Q: What does RPBE + harmonic transition-state theory on rescaled r2SCAN geometries and vibrations give for Cᵢ diffusion in ZrB₂ (zirconium diboride) (space group P6/mmm) (path through substitutional C formed by B kick-out, along the minimum-D direction [001]) (remark: not checked against measurements; most of the impurity would be trapped at vacancies, so a measured diffusivity would be lower)?
A: The log10 of the diffusivity in m²/s (100 °C) is -37.1, the log10 of the diffusivity in m²/s (400 °C) is -23.1, the log10 of the diffusivity in m²/s (800 °C) is -16.6, the activation energy of diffusion (Arrhenius slope at 400 °C) is 2.32 eV and the log10 of the diffusion prefactor D0 in m²/s (400 °C) is -5.7.